First-principles data

- HgSb$_2$ [I4$_1$22]: DFT-HSE06 electronic density of states near the Fermi level (within about 0.2 eV) 0.153 states/eV per atom
- KLu2FeO6 [R-3]: SOGGA net magnetic moment μ 0.3 μB per atom